First-principles data

Ba2Ag3Sb5 [C2/c, monoclinic] was studied in r2SCAN+rVV10, where its mean atomic volume equals 28.7 Å³/atom.
Within r2SCAN+rVV10, Y4MgTe5 [I4/m] is found to have an unscreened Drude plasma frequency ħω_p of 3.58 eV, a minimum unscreened plasma energy over polarizations of 3.01 eV, a lowest bulk plasmon energy of 2.07 eV, a spectral width of the transmission window above the plasmon of 0.00 eV, a plasmonic quality factor −ε1/ε2 at 633 nm of 0.31 and a solar absorptance of an opaque sample of 51 %.